With r2SCAN, we obtain for Hf2VN3 (space group #139) a magnetic moment of 0.36 μB/atom.

With PBE+D3(BJ), we obtain for NbReS4 (space group #160) (at 1.5 GPa) a magnetic moment of 0.04 μB/atom.

With PBEsol, we obtain for Mo4GaSe8 (space group F-43m) (-1.2% biaxial strain in the (110) plane) a magnetic moment of 0.07 μB/atom.

Calculations on CsMnBi (space group #129) with r2SCAN yield a magnetic moment of 0.00 μB/atom.

With PBEsol, we obtain for cubic SrVO3 (space group #221) (+2.4% biaxial strain in the (110) plane, other dimensions held) a magnetic moment of 0.00 μB/atom.

Calculations on TaCr4CN4 (space group #156) (on the lattice of TaNb4CN4) with revPBE yield a magnetic moment of 0.68 μB/atom.

With LAK, we obtain for cobalt monoaluminide (space group #166) (+2% biaxial strain in the (0001) plane, other dimensions held) a magnetic moment of 0.77 μB/atom.

Calculations on barium ferroniobate (space group #123) (+3% biaxial strain in the (001) plane) with HSE06 (remark: not the ground state) yield a magnetic moment of 0.50 μB/atom.

With PBE, we obtain for Fe3CoB4 (space group #44) a magnetic moment of 0.51 μB/atom.

Calculations on Rb4CoAuC4 (space group #164) with r2SCAN yield a magnetic moment of 0.04 μB/atom.

Calculations on Fe3Zn (space group #221) with LDA yield a magnetic moment of 1.44 μB/atom.

With HSEsol, we obtain for La2Mn2O3Se2 (space group #139) (spins ferromagnetic) a magnetic moment of 1.11 μB/atom.

With LDA, we obtain for Mn3Ge (space group Pm-3m) a magnetic moment of 1.17 μB/atom. As measured, Mn3Ge (D0_22, I4/mmm) has a saturation moment per atom of 0.23 μB (298 K, composition Mn3.4Ge).

Calculations on Sr2TiMnO6 (space group #123) with PBE yield a magnetic moment of 0.30 μB/atom.

Calculations on rhodochrosite (MnCO3) (space group R-3c) with PBE+U yield a magnetic moment of 0.00 μB/atom.

Calculations on VAlO3 (space group #148) (-4.5% biaxial strain in the (0001) plane) with LAK yield a magnetic moment of 0.40 μB/atom.

Calculations on Co2WReO8 (space group P2) with PBE+U (remark: doubtful) yield a magnetic moment of 0.42 μB/atom.

With PBEsol, we obtain for BaMnSb2 (space group #139) (+2% biaxial strain in the (001) plane) a magnetic moment of 0.00 μB/atom.

Calculations on TiCd2 (space group P63/mmc) with PBEsol yield a magnetic moment of 0.47 μB/atom.

Calculations on Mn4SeTe3 (space group #99) (+1% biaxial strain in the (001) plane, other dimensions held) with r2SCAN+rVV10 yield a magnetic moment of 0.00 μB/atom.

Calculations on potassium chromite (space group #12) (+2% biaxial strain in the (100) plane) with PBE yield a magnetic moment of 0.00 μB/atom.

With PBE, we obtain for vanadium(III) nitride (space group #225) (on the lattice of NbN) (remark: doubtful) a magnetic moment of 0.56 μB/atom.

With PBEsol, we obtain for Co7GeSi (space group #156) a magnetic moment of 0.98 μB/atom.

Calculations on Ru2Ni3Sn2 (space group #62) with PBE yield a magnetic moment of 0.00 μB/atom.